DFT results

monoclinic Mg₅O₆Zn (No. 12), aluminum-for-magnesium substitution (site 3 of 3), 1 in every 10 substituted
functional: optB88-vdW
calculated maximum gap around the Fermi energy: 3.345 eV
calculated HOMO-LUMO gap: 0.000 eV

monoclinic zinc metasilicate (No. 12), (001)-oriented surface, 5.5 Å thick film
functional: DFT-PBEsol
electron affinity χ: 4.61 eV

tetragonal copper aluminum ditelluride (No. 122), (110)-oriented surface, 6.5 Å thick film
functional: DFT-PBE
electron affinity χ: 4.85 eV

3R-tungsten disulfide (No. 160), two-dimensional (2D) nanosheet, 3 monolayers
functional: PBE+rVV10L
remark: doubtful
electron affinity χ: 4.00 eV

body-centered cubic potassium
functional: DFT-PBE
density of states within about 0.2 eV of the Fermi energy: 0.751 states/eV per atom
avg. Fermi velocity v_F: 8.257 10⁵ m/s

YCo2B2 (I4/mmm)
functional: DFT-PBEsol
density of states within about 0.2 eV of the Fermi energy: 0.342 states/eV per atom

HgIn2Te4 (I-42m)
functional: WC
bulk modulus K: 33 GPa
experimental value: bulk modulus = 29.9 GPa (defect stannite, single crystal, 77 K, ultrasonic)

trigonal CMoNTa (No. 156), (112̄0)-oriented surface, 7.3 Å thick film
functional: PET-OMat-S (machine-learned potential)
surface formation energy: 2.19 J/m²

vacancy-ordered double perovskite rubidium hexabromostannate, (111)-oriented surface, 6.4 Å thick film
functional: PET-MAD-S 1.6 (machine-learned potential)
surface formation energy: 0.09 J/m²

monoclinic O₈SiSn₃ (No. 3)
functional: SevenNet-0+D3(BJ) (machine-learned potential)
ΔE_f: -1.96 eV/atom

W3MoTe7Se (Pm)
functional: PBE+D3(BJ)
remark: doubtful
c-axis length: 13.42 angstrom
lattice angle β of the conventional cell: 92.10 degrees

monoclinic AgAuNiPd (No. 8), copper-for-palladium substitution, Cu doping level: 25%
functional: DFT (LDA)
total spin magnetic moment of the cell: 0.487 μB
maximum local spin moment: 0.134 μB